crystal	case	theory	remark	harmonic wavenumber [cm-1]
hydroxylated (101) face of α-cristobalite SiO2 with 4.9 OH nm⁻² present as single silanols	gain peak (mostly the C-O stretch of O bonded to C and Hf) in the infrared difference spectrum (after less before, reacting groups only, field normal to the surface, 20 cm-1 line width) of the step O-H* + Hf(OiPr)4 → O-Hf(OiPr)3* + iPrOH, cell area 1.6 nm²	r²SCAN+rVV10	such values missed their lab check in r2SCAN+rVV10; the product may have lower forms	1164